Compound  Symmetry  Method  Result
Ag2Al  Cm  r²SCAN  closest Ag–Al contact distance 2.72 Å
orthorhombic FrGdGeS4  P2_12_12_1  r2SCAN+rVV10  closest Ge–S contact distance 2.18 Å; closest Gd–S contact distance 2.80 Å; closest Fr–S contact distance 3.47 Å
rhombohedral BrCa2P  R-3m  r2SCAN+rVV10  closest Ca–P contact distance 2.82 Å; closest Ca–Br contact distance 3.18 Å
Sr2InGeSe5  Cmc21  r2SCAN+rVV10  closest Ge–Se contact distance 2.38 Å; closest In–Se contact distance 2.62 Å; closest Sr–Se contact distance 3.12 Å
monoclinic ordered CoAs0.75P0.25  Pm  r²SCAN  closest Co–P contact distance 2.18 Å; closest Co–As contact distance 2.28 Å
monoclinic NPd2Sr8  C2/m  r2SCAN+rVV10  closest Sr–N contact distance 2.60 Å; closest Sr–Pd contact distance 3.06 Å
InNpBr4  C2/c  r2SCAN+U  closest Np–Br contact distance 2.85 Å; closest In–Br contact distance 3.21 Å
triclinic C2H8Ag2ClN5O3S2  P-1  r2SCAN+rVV10  closest N–H contact distance 1.01 Å; closest O–N contact distance 1.25 Å; closest C–N contact distance 1.32 Å; closest C–S contact distance 1.73 Å; closest Ag–S contact distance 2.42 Å; closest H–Cl contact distance 2.47 Å